Computed values

K3TiAs2 in Ibam | r²SCAN | largest atomic moment 0.84 μB | magnetisation 0.06 T | lead of parallel spins over the best other order -0.2 meV per magnetic atom
Os2Ta in Fd-3m, cubic | PBE | net moment 0.00 μB per atom
Mn2CH2 in P-3m1 | r²SCAN | largest atomic moment 2.21 μB | magnetisation 1.60 T | size of the spin polarisation at Fermi level 26 % | lead of parallel spins over the best other order 24.7 meV per magnetic atom
AsAu2Cs in Pnma, orthorhombic | HSE06 | calculated band gap 1.59 eV